crystal  case  functional  proportion of Os 5d character in the extra electron's orbital in the optimised anion structure [%]  proportion of F 2p character in the extra electron's orbital in the optimised anion structure [%]  proportion of Os 6s character in the extra electron's orbital in the optimised anion structure [%]  excess-electron orbital weight outside the occupied free-atom shells (relaxed anion) [%]  root-mean-square radius of the excess electron's orbital at the optimized anion geometry [Å]
gaseous OsF5  name: osmium pentafluoride  ωB97M-V//ωB97X-D3(BJ)  50  35  9  4  1.6